## SiO2-covered Si(110), interstitial H (charge +1; 1.2 Å into the Si from the interface; nearest its centre are H at 0.0 Å, Si at 1.6 Å and Si at 1.6 Å) in a stack
PBEsol on HSE06 geometries results
remark: atoms' shifts narrowly missed their lab check; one small model of the interface; includes a wider rearrangement of the stack
initial-state Si 2p core-level shift (CLS) in binding energy due to the defect for a single atom at 1.6 Å from its centre (lower in value of 2 inequivalent sites there): 1.12 eV
change in Si 2p binding energy on introducing the defect (initial-state model, single atom, higher in value of 2 kinds of site 1.6 Å from the defect centre): 1.54 eV
defect-induced O 1s core-level binding energy shift (initial-state approximation, mean of 2 atoms at 2.5 Å from the defect centre): 0.84 eV
defect-induced initial-state Si 2p core-level shift for one atom 2.7 Å from the defect center: 0.08 eV
initial-state Si 2p core-level shift (CLS) in binding energy due to the defect for a single atom at 2.9 Å from its centre (lower in value of 2 inequivalent sites there): 0.45 eV
change in Si 2p binding energy on introducing the defect (initial-state model, single atom, higher in value of 2 kinds of site 2.9 Å from the defect centre): 0.52 eV